DFT results

Crystal	Symmetry	System	Theory	Remark	Result	observed
gittinsite (CaZrSi2O7)	-	-	DFT-PBE	-	calculated lowest direct bandgap 4.79 eV	-
defect chalcopyrite cadmium indium selenide	I-4, #82	-	G0W0 with spin-orbit coupling	-	calculated E_gap 2.0 eV	band gap 1.3 eV (β, indirect, absorption edge)
tetragonal lanthanum copper oxysulfide	P4/nmm, #129	-	DFT-HSE06	-	calculated lowest direct bandgap 2.89 eV	band gap 3.1 eV (ZrCuSiAs type)
tetragonal K2CrI4F	P4/mmm, #123	-	r2SCAN+U	-	largest atomic magnetic moment 2.68 μ_B; magnetization 0.00 T; lowest energy among non-FM spin configurations, referenced to FM -11 meV per magnetic atom	-
monoclinic CsAu2TaTe4	P2, #3	-	DFT-r2SCAN	-	D_calc 6.46 g cm⁻³; energy of cohesion 3.60 eV/atom	-
tetragonal Cs2V2F11	I4/mmm, #139	-	r2SCAN+U	-	formation energy -3.0 eV/atom	-
monoclinic SrBiO2Br	P21/m, #11	-	r2SCAN with spin-orbit coupling	-	r²SCAN spin-splitting energy ΔE at the VBM 0.000 meV; αR (VBM, r2SCAN) 0.00 eV Å; r2SCAN spin splitting at the conduction band minimum 0.000 meV; CBM Rashba splitting parameter calculated with r²SCAN 0.00 eV Å; ΔE_valley (VBM, r2SCAN) 0.000 meV	-
cubic CrPt3	Pm-3n, #223	-	DFT-PBE	-	formation energy 0.1 eV/atom	-
CsAcF4	R-3m	-	vdW-DF3-opt2	-	D_calc 5.54 g cm⁻³; E_compound − E_competing phases 23 meV atom⁻¹	-
orthorhombic SrCrHO2	Pmma, #51	-	DFT-r2SCAN	-	D_calc 5.14 g cm⁻³; E_compound − E_competing phases 13 meV atom⁻¹; energy of cohesion 4.78 eV/atom	-
monoclinic LaMn12B6	C2/m, #12	without spin polarization	DFT-r2SCAN	-	formation energy 0.0 eV/atom	-
triclinic GdTiTeI5	P1, #1	-	DFT-r2SCAN	-	calculated lowest direct bandgap 1.26 eV	-
orthorhombic Mn3Cd3As2Te3	Imm2, #44	-	r2SCAN+rVV10	the magnetic order is undecided	largest atomic magnetic moment 4.40 μ_B; magnetization 0.19 T; lowest energy among non-FM spin configurations, referenced to FM -254 meV per magnetic atom	-
CsPd3Se3S	P3m1	-	DFT-r2SCAN	-	largest atomic magnetic moment 0.12 μ_B; magnetization 0.04 T; magnitude of the spin polarization at the Fermi level 56 %; lowest energy among non-FM spin configurations, referenced to FM 4 meV per magnetic atom	-
rhombohedral lanthanum nickel manganite	R-3, #148	start: HSE06	spin-polarised G0W0 from HSE06	-	energy of the lowest unoccupied d state relative to the CBM (G0W0 on HSE06) 0.00 eV	-
cubic Rb2KTlF6	Fm-3m, #225	-	DFT-HSE06	-	calculated E_gap 5.8 eV	-
tetragonal iron(II) molybdate	I41/a, #88	-	DFT-r2SCAN	-	atomic volume 11 Å³ per atom	-
orthorhombic W3MnB4	Pmm2, #25	without spin polarization	DFT-r2SCAN	-	D_calc 13.74 g cm⁻³; energy of cohesion 6.79 eV/atom; DOS(EF) 0.78 per eV per atom	-
monoclinic AsS3	C2, #5	-	r2SCAN+D4	-	net magnetization 0.0 μ_B/atom	-
tetragonal In6SCl4	P4/mnc, #128	-	r2SCAN+rVV10	-	calculated E_gap 0.5 eV	-
orthorhombic VRhP	Pnma, #62	-	DFT-PBE	-	atomic volume 13 Å³ per atom	-
KBa2VS5	I4/mcm	-	DFT-PBE	-	formation energy -1.5 eV/atom	-
orthorhombic KHgCd	Pnma, #62	-	DFT-r2SCAN	-	D_calc 6.32 g cm⁻³; E_compound − E_competing phases 14 meV atom⁻¹; energy of cohesion 0.99 eV/atom; DOS(EF) 0.56 per eV per atom	-
BaHfN2	P4/nmm	(100) surface, against: water	DFT-r2SCAN	-	semilocal ionization energy 2.93 eV; electron affinity (semilocal DFT) 1.23 eV	-
cubic PI4Br	P-43m, #215	-	rev-vdW-DF2	-	D_calc 3.87 g cm⁻³; E_compound − E_competing phases 13 meV atom⁻¹	-
hexagonal Na2Cu2ZnSe3	P63mc, #186	-	DFT-r2SCAN	-	compression modulus 38 GPa	-
triclinic PbPt2O4	P-1, #2	-	DFT-r2SCAN	-	D_calc 11.75 g cm⁻³; E_compound − E_competing phases -60 meV atom⁻¹; energy of cohesion 4.51 eV/atom; DOS(EF) 0.35 per eV per atom	-
NaHg2O2I	P6222	-	PBEsol, fully quasi-harmonic	-	fully quasi-harmonic average linear thermal expansivity at 300 K using the PBEsol functional 26.5 ×10⁻⁶ K⁻¹	-
cubic rubidium aluminate	Fd-3m, #227	-	DFT-r2SCAN	-	calculated lowest direct bandgap 4.26 eV	-
orthorhombic LiV2F5	Imm2, #44	-	r2SCAN+U	-	D_calc 3.66 g cm⁻³; E_compound − E_competing phases 39 meV atom⁻¹	-
orthorhombic Rb2SnO2	P212121, #19	-	DFT-HSE06	-	calculated lowest direct bandgap 3.08 eV	-
hexagonal Zr7Ti	P-6m2, #187	-	DFT-r2SCAN	-	atomic volume 23 Å³ per atom	-